First-principles data

[r2SCAN+rVV10] Ba₂BiFeS₅ (Pnma, orthorhombic), at 300 K: lattice component of thermal conductivity (κ_l) = 1.5 W/(m K), κ_lat without phonon-isotope scattering = 1.5 W/(m K), κ_L at 100 nm grain size = 1.0 W/(m K), thermal diffusivity α (lattice only) = 1.0 mm²/s, constant-volume volumetric heat capacity ρc_v = 1.46 MJ/(m³ K), heat-capacity-weighted mean anharmonic linewidth relative to frequency (%) = 2.4